First-principles data

crystal & symmetry & case & method & remark & result \\
\hline
monoclinic Zn2IrMg2 & #15 & (001) face, 9.9 Å film & DFT-PBEsol & - & surface energy 1.30 J/m2 \\
orthorhombic ZrHf2N4 & #63 & - & WC & doubtful: it includes the strain energy of another functional's geometry & formation energy -1.73 eV/atom \\
orthorhombic Ga4NAs3 & #38 & - & HSE12s & - & density of states within about 0.4 eV of the Fermi level 0.081 states/eV per atom \\
monoclinic VTiS3 & #11 & antimony at the sulfur position (4-fold site), 1 in 18 & DFT-HSE06 & - & density of states within about 0.4 eV of the Fermi level 0.405 states/eV per atom \\
trigonal Zn5MgSe4Te2 & #157 & (10-10) face, 18.5 Å film & DFT-r2SCAN & - & calculated band gap 2.23 eV \\
monoclinic Pt7CaBa2B2 & #12 & neutral platinum antisite on the barium site, 36-atom cell, from the pure elements & BEEF-vdW & doubtful: it includes the strain energy of another functional's geometry & formation energy 2.29 eV \\
tetragonal Cu4Au5Ge & #123 & (101) face, 12.2 Å film & SOGGA & - & calculated band gap 0.00 eV \\
tetragonal AlAg4La5 & #123 & - & DFT-HSE06 & doubtful: it includes the strain energy of another functional's geometry & formation energy -0.31 eV/atom \\
Sc2MnRh3 & Cmmm & (100) surface, 4.4 Å film & DFT-HSE06 & - & density of states within about 0.2 eV of the Fermi level 0.347 states/eV per atom; spin polarisation near the Fermi level -23.31 %; largest spin moment on one atom 4.459 μB \\
T′-CuLa2O4 & - & antimony at the copper position, 1 in 5 & WC & doubtful: the average over energy may be far from the value at the Fermi level itself, and can even change the other way & density of states within about 0.4 eV of the Fermi level 0.121 states/eV per atom \\
monoclinic Ga5InTe3Se3 & #8 & - & HISS & - & calculated smallest direct gap 2.070 eV \\
triclinic NiCoZn2Mg4F16 & #2 & - & DFT-r2SCAN & - & formation energy -3.15 eV/atom \\